DFT results

C15H18INO (P-1) / r²SCAN+rVV10 / effective mass of holes at 14° to the ac-plane normal 2.6 mₑ / effective mass of holes at an angle of 12° to [101] 7.7 mₑ / effective mass of holes at an angle of 23° to [10−1] 12 mₑ
CsLiSe (#129) / r²SCAN+rVV10 / m_h* (ab plane) 1.0 mₑ / hole effective mass along the c axis 5.1 mₑ
Tl3MoCl7 (Cm) / r²SCAN+U+rVV10 / b-axis hole effective mass 0.97 mₑ / m_h at 9° to [001] 2.0 mₑ / hole effective mass at 9° from the normal to the bc plane 7.7 mₑ
Ra2Ag5CmS6 (#12) / r2SCAN / b-axis hole effective mass 0.51 mₑ / m_h at 20° to [001] 1.7 mₑ / effective mass of holes at an angle of 15° to [101] 2.4 mₑ